one adsorbed Na atom on the bare (10-10) surface of GaN was studied in r2SCAN+rVV10 (remark: this method missed its lab check on metal adatoms), where its adatom adsorption energy E_ads (gas-phase atom as zero, negative if bound) equals -1.754 eV. Within r2SCAN+rVV10, Ru/Rh(2 ML)/Cu(111) (single adatom, pseudomorphic film) (remark: this method missed its lab check on metal adatoms; a lower site may have been missed; the adatom is metastable, as it's lower once it enters or rearranges the surface; the adatom is partly embedded, or the surface buckles under it; probably depends on the cell's size; functionals disagree on its spin; the slab's magnetism may be an artefact; the added element's arrangement is assumed) is found to have an adatom adsorption energy E_ads (gas-phase atom as zero, negative if bound) of -5.906 eV. Within GGA-PBEsol, Hf_1 on monolayer WSe2 (remark: the same calculation in r2SCAN+rVV10 missed its lab check on metal adatoms; the adatom is metastable, as it's lower once it enters or rearranges the surface) is found to have an adatom adsorption energy E_ads (gas-phase atom as zero, negative if bound) of -2.145 eV. an isolated palladium atom adsorbed on pristine monoclinic ZrO2(-111) was studied in r2SCAN+rVV10 (remark: this method missed its lab check on metal adatoms), where its adatom adsorption energy E_ads (gas-phase atom as zero, negative if bound) equals -2.385 eV.